| Compound | System | Method | Remark | Result |
|---|---|---|---|---|
| amorphous SiO2 film surface with an areal OH density of 4.1/nm² | reaction CCTBA → Co2(CO)5(C6H10)* + CO (CCTBA = dicobalt hexacarbonyl tert-butylacetylene) at a full inhibitor layer of (dimethylamino)trimethylsilane (bound by SiMe3(NMe2) + H* → SiC3H9* + C2H7N; 2.8 per nm²), less one molecule per cell,, 1.45 nm² cell, gas at 10 Pa | transition-state theory on HSE06-D3(BJ)//r2SCAN+rVV10 | not checked against measurements; from a constrained structure, not a true saddle; its electronic state is in doubt; one patch of a glass that a learned potential made; the slab has a lower form; with estimated vibrations | log10 of the net turnover frequency in s⁻¹ at 150 °C, neglecting competing reactions -8.1; log10 of the net turnover frequency in s⁻¹ at 250 °C, neglecting competing reactions -6.6; log10 of the net turnover frequency in s⁻¹ at 350 °C, neglecting competing reactions -5.6 |
| Si(100)-(2×1):NH2,H (one pair per dimer, NH2 confined to one side of the dimer row) | reaction N-H* + Hf(NMe2)4 → N-Hf(NMe2)3* + HNMe2 (Hf(NMe2)4 = tetrakis(dimethylamido)hafnium) at a full inhibitor layer of butanethiol (bound by BuSH + NH2* → C4H9S* + NH3; 3.4 per nm²), less one molecule per cell,, 1.18 nm² cell | HSE06-D3(BJ)//r2SCAN+rVV10 | not checked against measurements; an unconfirmed saddle | ΔE‡ relative to the separated reactants 0.07 eV; reaction barrier from the adsorbed state 0.94 eV |
| a-HfO2 (6.7 OH/nm²) bearing O-Co(C5H5)* formed by O-H* + Cp2Co → O-Co(C5H5)* + CpH | H2 adsorbed, 1.19 nm² cell, gas at 10 Pa | transition-state theory on rev-vdW-DF2//r2SCAN+rVV10 | not checked against measurements; one patch of a glass that a learned potential made; the precursor's own reaction is doubtful; the reference surface relaxed to a lower form | log10 of the equilibrium site occupancy (fraction of sites) by the intact molecule at 250 °C, neglecting reactions -7.5 |
| amorphous Si3N4 film surface with NH2 and NH site densities of 4.3 and 4.3 nm⁻², respectively | reaction NH2* + HexSH → C6H13S* + NH3 (HexSH = hexanethiol), 1.16 nm² cell | r2SCAN+rVV10 | not checked against measurements; its edge-sharing tetrahedra may be unusually reactive; one patch of a glass that a learned potential made; the slab has a lower form | reaction energy from the separated reactants to the adsorbed products -0.92 eV; desorption energy of the gaseous by-product 0.55 eV |
| bare TiN(100) | reaction Si2Cl6 → Si(SiCl3)Cl2* + Cl* at a full inhibitor layer of butanethiol (bound by BuSH → C4H9S* + ½ H2; 5.6 per nm²), less one molecule per cell,, 1.78 nm² cell, gas at 10 Pa | transition-state theory on r2SCAN+rVV10 | not checked against measurements; a product has no bond to the surface, and might desorb; from a constrained structure, not a true saddle; includes a rearrangement of the surface; other bonds change too; the inhibitors move aside, over an unknown barrier; the product can fall back, so it assumes a further step that takes 1 s; the reference layer relaxed to a lower form; the top may be a constrained point on the way into the layer; with estimated vibrations | log10 of the net turnover frequency in s⁻¹ at 250 °C, neglecting competing reactions -14.5; log10 of the net turnover frequency in s⁻¹ at 400 °C, neglecting competing reactions -14.4; log10 of the net turnover frequency in s⁻¹ at 550 °C, neglecting competing reactions -14.3 |
| clean iridium (111) surface | reaction MoCl5 → MoCl4* + Cl* at a full inhibitor layer of aniline (bound by aniline → aniline*; 1.3 per nm²), 1.59 nm² cell | r2SCAN+rVV10 | - | partial charge of the reacting Mo atom at the transition state from Bader analysis 1.62 e; partial charge of the reacting Cl atom at the transition state from Bader analysis -0.52 e |
| clean tungsten (110) surface | reaction MoO2Br2 → MoO2Br* + Br* at a full inhibitor layer of (dimethylamino)trimethylsilane (bound by SiMe3(NMe2) → SiC5H14N* + ½ H2; 2.0 per nm²), less one molecule per cell,, 1.48 nm² cell | r2SCAN+rVV10 | - | interatomic distance between the reacting molybdenum and bromine atoms at the transition state 3.86 Å; interatomic distance between the reacting molybdenum and tungsten atoms at the transition state 3.07 Å; interatomic distance between the reacting bromine and tungsten atoms at the transition state 2.59 Å |
| Ru(0001)-(2×2)-O (0.25 ML, hcp sites) | reaction [C4H9S]* + MoO2Cl2 → Cl* + [C4H9S]MoO2Cl at a full inhibitor layer of butanethiol (bound by BuSH → C4H9S* + ½ H2; 5.7 per nm²), less one molecule per cell,, 1.76 nm² cell, gas at 10 Pa | transition-state theory on optB88-vdW//r2SCAN+rVV10 | not checked against measurements; from a constrained structure, not a true saddle; the reference layer relaxed to a lower form; the top may be a constrained point on the way into the layer; with estimated vibrations | log10 of the net turnover frequency in s⁻¹ at 250 °C, neglecting competing reactions -7.6; log10 of the net turnover frequency in s⁻¹ at 400 °C, neglecting competing reactions -4.6; log10 of the net turnover frequency in s⁻¹ at 550 °C, neglecting competing reactions -2.8 |
| clean cobalt (0001) surface | reaction [C5H7O2]* + CoCp(CO)2 → [C5H7O2]Co(C5H5)(CO)* + CO (CoCp(CO)2 = dicarbonyl(cyclopentadienyl)cobalt) at a full inhibitor layer of acetylacetone (enol) (bound by Hacac → C5H7O2* + ½ H2; 2.7 per nm²), less one molecule per cell,, 1.47 nm² cell, gas at 10 Pa | transition-state theory on r2SCAN+rVV10 | not checked against measurements; from a constrained structure, not a true saddle; the product can fall back, so it assumes a further step that takes 1 s; with estimated vibrations | log10 of the net turnover frequency in s⁻¹ at 150 °C, neglecting competing reactions -8.9; log10 of the net turnover frequency in s⁻¹ at 250 °C, neglecting competing reactions -6.8; log10 of the net turnover frequency in s⁻¹ at 350 °C, neglecting competing reactions -3.2 |
| La2O3(0001) (hexagonal, hydroxylated, 10.0 OH/nm²) | reaction [C4H9S]* + Ru(tmm)(CO)3 → [C4H9S]Ru(tmm)(CO)2* + CO (Ru(tmm)(CO)3 = tricarbonyl(trimethylenemethane)ruthenium) at a full inhibitor layer of butanethiol (bound by BuSH + OH* → C4H9S* + H2O; 5.8 per nm²), less one molecule per cell,, 1.20 nm² cell, gas at 10 Pa | transition-state theory on HSE06-D3(BJ)//r2SCAN+rVV10 | not checked against measurements; a higher saddle may lie on the way; a spectator ligand has slipped on or left its metal; an unconfirmed saddle; other bonds change too; the slab has a lower form; the surface has many forms, and lower ones may exist; with estimated vibrations | log10 of the net turnover frequency in s⁻¹ at 150 °C, neglecting competing reactions -34.7; log10 of the net turnover frequency in s⁻¹ at 250 °C, neglecting competing reactions -28.3; log10 of the net turnover frequency in s⁻¹ at 350 °C, neglecting competing reactions -24.0 |
| clean copper (111) surface | reaction Ru(EtCp)(dmpd) → C14H19Ru* + H* (by C-H scission; Ru(EtCp)(dmpd) = (2,4-dimethylpentadienyl)(ethylcyclopentadienyl)ruthenium) at a full inhibitor layer of 3-hexyne (bound by hexyne → C6H9* + ½ H2; 2.7 per nm²), 1.48 nm² cell, gas at 10 Pa | transition-state theory on rev-vdW-DF2//r2SCAN+rVV10 | not checked against measurements; a product has no bond to the surface, and might desorb; an unconfirmed saddle; assumes that the H is carried off; the inhibitors move aside, over an unknown barrier; with estimated vibrations | log10 of the net turnover frequency in s⁻¹ at 150 °C, neglecting competing reactions -15.5; log10 of the net turnover frequency in s⁻¹ at 250 °C, neglecting competing reactions -12.7; log10 of the net turnover frequency in s⁻¹ at 350 °C, neglecting competing reactions -10.8 |
| amorphous MoO3 surface bearing 4.1 OH groups per square nanometer, a model of the native oxide on Mo metal | reaction Ru(EtCp)2 → C14H17Ru* + H* (by C-H scission; Ru(EtCp)2 = bis(ethylcyclopentadienyl)ruthenium) at a full inhibitor layer of bis(dimethylamino)dimethylsilane (bound by SiMe2(NMe2)2 + H* → SiC4H12N* + C2H7N; 2.0 per nm²), 1.46 nm² cell | r2SCAN+rVV10 | not checked against measurements; a structure isn't fully relaxed; from a constrained structure, not a true saddle; one patch of a glass that a learned potential made | ΔE‡ relative to the separated reactants 1.09 eV; reaction barrier from the adsorbed state 1.85 eV; change in transition-state energy due to the inhibitor (inhibited − uninhibited, most favorable site on each) 1.04 eV |
| Co native oxide surface model: wurtzite CoO(0001), 5.7 OH/nm², all bridging | reaction O-[C3H9Si]* + HfCl4 → O-HfCl3* + [C3H9Si]Cl at a full inhibitor layer of (dimethylamino)trimethylsilane (bound by SiMe3(NMe2) + H* → SiC3H9* + C2H7N; 2.8 per nm²), less one molecule per cell,, 1.40 nm² cell | HSE06-D3(BJ)//r2SCAN+rVV10 | not checked against measurements | reaction energy from the separated reactants to the adsorbed products -2.11 eV; energy of the separated products relative to the separated reactants -1.53 eV |
| AlN(0001), with NH2 on three in four of the top Al atoms and NH3 on the rest, carrying the product of N-H* + MoO2Br2 → N-MoO2Br* + HBr | reaction MoO2Br* + H2 → MoHOBr(OH)*, 1.00 nm² cell | optB88-vdW//r2SCAN+rVV10 | not checked against measurements; the polar slab has an unscreened field; the precursor's own reaction is doubtful; the reference surface relaxed to a lower form | ΔE‡ relative to the separated reactants 1.53 eV; reaction energy from the separated reactants to the adsorbed products 0.85 eV |
| amorphous InGaZnO4 with 6.9 OH per nm² | reaction O-H* + Ru(tmm)(CO)3 → O-Ru(CO)3(tmm·H)* (Ru(tmm)(CO)3 = tricarbonyl(trimethylenemethane)ruthenium) at a full inhibitor layer of aniline (bound by aniline + OH* → C6H6N* + H2O; 4.3 per nm²), less one molecule per cell,, 1.16 nm² cell, gas at 10 Pa | transition-state theory on optB88-vdW//r2SCAN+rVV10 | not checked against measurements; one patch of a glass that a learned potential made; the slab has a lower form; with estimated vibrations | Arrhenius activation energy at 250 °C, relative to the adsorbed state 2.02 eV; log10 of the surface reaction rate constant relative to the adsorbed state, k in s⁻¹, T = 250 °C -6.6; log10 of the site-normalized forward reaction rate in s⁻¹ at 250 °C, treating the reaction as irreversible -12.4 |
| amorphous Al2O3 with 7.2 OH per nm² | reaction SiH3Cl → SiH3* + Cl* (with one of the surface's OH pulled off it and onto the Si in the product's settled form, so that the unit has no bond to the surface), 1.11 nm² cell, gas at 10 Pa | transition-state theory on rev-vdW-DF2//r2SCAN+rVV10 | this method missed its lab check on sticking probabilities; a lower path may exist; a product has no bond to the surface, and might desorb; includes a surface proton's move; one patch of a glass that a learned potential made; the product can fall back, so it assumes a further step that takes 1 s; the slab has a lower form; with estimated vibrations | log10 of the net turnover frequency in s⁻¹ at 150 °C, neglecting competing reactions -5.4; log10 of the net turnover frequency in s⁻¹ at 250 °C, neglecting competing reactions -5.2; log10 of the net turnover frequency in s⁻¹ at 350 °C, neglecting competing reactions -6.5; log10 of the net turnover frequency in s⁻¹ at 450 °C, neglecting competing reactions -7.5 |